{"compound": "H-passivated InN(0001), except at the reaction site", "system": "reaction CH3* + H* → CH2* + H2(g) (elimination from an adsorbed fragment; the group's H leaves with the other site's H) at two neighbouring top atoms (In-CH3 and In-H), three-quarters of the surface atoms H-terminated, A = 1.30 nm² per cell", "method": "ωB97M-V//r2SCAN+rVV10", "remark": "not checked against measurements", "forward activation energy [eV]": 2.49, "barrier for the back reaction of the adsorbed products [eV]": 0.90}